Simulation summary

Within MS2, Ti3Pd2PtGe2Si [Amm2] (remark: doubtful: it includes the strain energy of another functional's geometry) is found to have an E_mix (ref. Ti3Pd3Ge2Si and Ti3Pt3Ge2Si, both P-62m) of -4.391 meV/atom.